Simulation summary

Calculations on La4Pd4Zn3Sn (#6) with r²SCAN+SOC (remark: doubtful: it includes the strain energy of another functional's geometry) yield a mixing energy relative to LaPdZn and LaPdSn in the Pnma structure of 5.780 meV/atom.